{"compound": "W2N", "space_group": "I41/amd", "system": "free-standing 0.48 nm diameter [110] nanowire, 9 atoms per repeat, as W6N3", "method": "r2SCAN", "remark": "partly reconstructed from the ideal cut; magnetic here, unlike the bulk, perhaps spuriously", "mean change in bond length after relaxation, relative to the as-cut structure [%]": -0.2, "maximum wire width measured from nucleus to nucleus [Å]": 3.4}
{"compound": "Al₃Ir", "space_group": "P6₃/mmc", "system": "free-standing 0.63 nm diameter [0001] nanowire, wire stoichiometry Al₁₂Ir₄, 16 atoms in the 1D unit cell", "method": "r2SCAN", "remark": "partly reconstructed from the ideal cut", "mean change in bond length after relaxation, relative to the as-cut structure [%]": 3.1, "maximum wire width measured from nucleus to nucleus [Å]": 5.1}
{"compound": "Ta2N", "space_group": "P-3m1", "system": "free-standing 0.47 nm diameter [2-1-10] nanowire, 4 atoms per repeat, as Ta2N2", "method": "r2SCAN", "remark": "magnetic here, unlike the bulk, perhaps spuriously", "mean change in bond length after relaxation, relative to the as-cut structure [%]": -7.6, "maximum wire width measured from nucleus to nucleus [Å]": 2.7}
{"compound": "Cu₃Al", "space_group": "Pmmn", "system": "free-standing 0.77 nm diameter [010] nanowire, 20-atom periodic unit of composition Al₅Cu₁₅, a shorter than b", "method": "r2SCAN", "mean change in bond length after relaxation, relative to the as-cut structure [%]": -1.5, "maximum wire width measured from nucleus to nucleus [Å]": 7.0}